When Na2Ba6PN [P-3m1] is calculated with PBEsol, the theoretical band gap is 0.00 eV.

When a substitutional Mo impurity at the Ir site in Cu3Au-type TiIr3 (1 in 24) is calculated with r2SCAN, the lattice constant a is 3.859 Å, the mean distance from the doped site to its 12 nearest neighbours is 2.746 Å and the change in volume per atom is 0.592 %.

We ran optB88-vdW on the (11-20) surface of KIrS2 [P-3m1] (14.7 Å film) and found that its ionization potential is 3.53 eV.

When a substitutional Mg impurity at the Ag site in Ca2Ag [I4/mmm, tetragonal] (1 in 9) is calculated with r2SCAN, the lattice constant a is 3.744 Å, the lattice constant c is 13.39 Å, the mean distance from the doped site to its 8 nearest neighbours is 3.301 Å and the change in volume per atom is 1.645 %.

We ran BEEF-vdW on a (110)-oriented surface of Ba2Pt3 [Cmce, orthorhombic] (4.9 Å film) (remark: doubtful: it includes the strain energy of another functional's geometry) and found that its surface energy is 0.81 J/m².

We ran PBEsol+DMFT on TaNb2VN4 [P3m1, trigonal] and found that its largest lasting moment of a d shell in the paramagnet is 0.071 μB and its largest instantaneous moment of a d shell is 1.688 μB.

When TiCo [Cmcm, orthorhombic] is calculated with r2SCAN+rVV10, the density of states within about 0.4 eV of the Fermi level is 0.586 states/eV per atom.

We ran MACE-MPA-0 (machine-learned potential) on a neutral Zn vacancy (site 3 of 4) in Zn7SSe6 [Imm2, orthorhombic] (28-atom cell, from the pure elements) and found that its defect formation energy is 2.77 eV.

When Ni substituting for Li in a sheet of LiH2N (12.5% Ni) is calculated with v2-sregTM (remark: doubtful: the cells may differ in a second way, such as a distortion that only some of them made, so their differences needn't come from the stated change), the ionization potential is 3.14 eV.

When a substitutional La impurity at the Y site (next to 1 As, 2 P and 3 Te) in Y8AsP3Te4 [R-3m, rhombohedral] (1 in 16) is calculated with r2SCAN, the lattice constant a is 8.316 Å, the lattice constant c is 21.27 Å, the mean distance from the doped site to its 6 nearest neighbours is 3.068 Å and the change in volume per atom is 1.179 %.

When Pd2AsSe [P2_1/c, monoclinic] is calculated with MACE-MPA-0 (machine-learned potential), the volume is 18.4 Å³ per atom.

We ran AM05 on HfSbTe [Immm] (remark: doubtful: it includes the strain energy of another functional's geometry) and found that its energy of formation is -0.66 eV per atom.